Calculated properties

crystal, space group, theory, electronic DOS in a window of about ±0.2 eV centered on the Fermi energy [states/eV per atom]
HfVMoSi6, P2, WC, 0.355